{"compound": "MgNi2O3", "space_group": "C2/c", "method": "PBEsol+DMFT", "remark": "not the ground state", "long-time d-shell moment in the paramagnet (maximum over sites) [μB]": 1.886, "instantaneous d-shell moment (maximum over sites) [μB]": 1.914}
{"compound": "BaRh3Ni2", "space_group": "P6/mmm", "method": "PBEsol+DMFT", "long-time d-shell moment in the paramagnet (maximum over sites) [μB]": 0.219, "instantaneous d-shell moment (maximum over sites) [μB]": 1.200, "quasiparticle mass enhancement 1/Z": 1.543}
{"compound": "tetragonal Nb2MnFeIr2Al2", "space_group": "P-4m2", "system": "-0.75% biaxial strain in the (001) plane", "method": "PBEsol+DMFT", "long-time d-shell moment in the paramagnet (maximum over sites) [μB]": 1.014, "instantaneous d-shell moment (maximum over sites) [μB]": 1.885, "quasiparticle mass enhancement 1/Z": 2.439}
{"compound": "AgMnS2", "space_group": "R3m", "system": "on the lattice of AgMnSe2", "method": "PBEsol+DMFT", "long-time d-shell moment in the paramagnet (maximum over sites) [μB]": 3.947, "instantaneous d-shell moment (maximum over sites) [μB]": 4.074}
{"compound": "cubic Sr2FeZnO6", "space_group": "Fm-3m", "method": "PBEsol+DMFT", "long-time d-shell moment in the paramagnet (maximum over sites) [μB]": 2.888, "instantaneous d-shell moment (maximum over sites) [μB]": 3.155}
{"compound": "Ba2RuPbS6", "space_group": "P4/mmm", "system": "at 1 GPa", "method": "PBEsol+DMFT", "long-time d-shell moment in the paramagnet (maximum over sites) [μB]": 1.790, "instantaneous d-shell moment (maximum over sites) [μB]": 2.222}
{"compound": "orthorhombic RuP", "space_group": "Pnma", "method": "PBEsol+DMFT", "long-time d-shell moment in the paramagnet (maximum over sites) [μB]": 0.147, "instantaneous d-shell moment (maximum over sites) [μB]": 1.451, "quasiparticle mass enhancement 1/Z": 1.228}
{"compound": "tetragonal W2MoSi2", "space_group": "P4/mbm", "method": "PBEsol+DMFT", "long-time d-shell moment in the paramagnet (maximum over sites) [μB]": 0.090, "instantaneous d-shell moment (maximum over sites) [μB]": 1.748, "quasiparticle mass enhancement 1/Z": 1.053}